Calculated properties

When BaCd3O4 (Pm-3m) is calculated with PBE+D3 (remark: doubtful: the cell and its end members may not have kept one structure), the enthalpy of mixing ΔH_mix from the Fm-3m end members CdO and BaO is 189.4 meV atom⁻¹.